DFT results

We ran r2SCAN on K3Zn2F9 (P-3m1) and found that its ε″ (interband, 3 eV) is 0.80 and its ε″ (interband, 5 eV) is 0.28.
When the Co-Zn-Sn compound Co2ZnSn (Fm-3m, no. 225) is calculated with r2SCAN, the reflectivity (450 nm) is 38 %, the reflectivity (550 nm) is 47 %, the reflectivity (633 nm) is 47 % and the reflectivity (650 nm) is 47 %.
We ran r2SCAN on CaBe2Ge2-type YIr2Si2 and found that its elastic constant C11 is 280 GPa, its elastic constant C12 is 155 GPa, its elastic constant C13 is 146 GPa, its elastic constant C33 is 296 GPa, its elastic constant C44 is 72.7 GPa and its elastic constant C66 is 73.5 GPa.
When BaMgPt2Si2 (barium magnesium platinum silicide) (P-3m1, no. 164) is calculated with r2SCAN, the orbital-resolved DOS at EF for Ba 5d (eV⁻¹ per Ba atom) is 0.41, the orbital-resolved DOS at EF for Pt 5d (eV⁻¹ per Pt atom) is 0.25 and the orbital-resolved DOS at EF for Si 3p (eV⁻¹ per Si atom) is 0.59.
When Ni2BiS (I-42d) is calculated with r2SCAN, the real permittivity ε′ at 633 nm is -3.5 and the imaginary part of the dielectric constant at a wavelength of 633 nm is 21.
When La2Ga7Al (P-4m2) is calculated with r2SCAN, the compression modulus is 73 GPa.
When calcium manganese diphosphate (P-1, no. 2) is calculated with r²SCAN+U, the effective mass of electrons (23° from the normal to the a–c plane) is 0.49 m₀, the me* at 14° from a is 0.52 m₀ and the electron effective mass along a direction 28° from [001] is 0.57 m₀.
When the Pd-Ga-Bi compound Pd4GaBi5 (C2/m, no. 12) is calculated with r2SCAN, the spectral width of the hyperbolic regime is 0.00 eV and the interband ε2 averaged over 800–2500 nm is 44.
When Ca2TiO4 (P21/c) is calculated with HSE06, the calculated bandgap energy is 5.96 eV.
We ran r2SCAN on the Ni-Rh-Al compound Ni4RhAl5 (P4/mmm, no. 123) and found that its EFG tensor eigenvalue Vzz for Rh is 4.13 ×10²¹ V/m² and its Rh quadrupolar asymmetry parameter ηQ is 0.00.
We ran r²SCAN shifted to the HSE06 gap on RuNb3(PO4)6 (R3, no. 146) and found that its refractive index in the long-wavelength limit is 1.86, its clamped-ion dielectric permittivity ε(∞) is 3.45, its n at 589 nm is 2.01, its long-wavelength birefringence is 0.026, its double refraction for 589 nm light is 0.065 and its lowest photon energy with direct absorption coefficient α_dir ≥ 1 μm⁻¹ is 2.19 eV.
When LaIrGe3 (lanthanum iridium germanide) (I4mm, no. 107) is calculated with r2SCAN, the compression modulus is 112 GPa.
We ran r2SCAN on ZrMnFe (Imma) and found that its ε″ (interband, 0.5 eV) is 57, its ε″ (interband, 0.75 eV) is 43, its ε″ (interband, 1 eV) is 42, its ε″ (interband, 1.25 eV) is 30, its ε″ (interband, 1.5 eV) is 29 and its ε″ (interband, 2 eV) is 28.
When Ba4LuPt3O12 (barium lutetium platinum oxide) (C2/m, no. 12) is calculated with r2SCAN, the bare plasma frequency ωpl is 0.74 eV, the Fermi velocity vF (rms) is 0.95 ×10⁵ m/s, the ρ0λ product is 94.6 ×10⁻¹⁶ Ω m², the lowest Drude plasma frequency is 0.53 eV, the largest principal plasma frequency is 1.03 eV and the electrical resistivity times electron mean free path (ρ·λ) for transport along the best axis is 52.6 ×10⁻¹⁶ Ω m².
When Ca2IrCuN (calcium iridium copper nitride) (P4/mmm, no. 123) is calculated with r2SCAN, the heat of formation is -0.52 eV atom⁻¹.
When the La-Os compound La3Os (Pnma, no. 62) is calculated with r2SCAN, the mean Bader atomic volume of lanthanum is 30.4 Å^3 and the mean Bader atomic volume of osmium is 34.2 Å^3.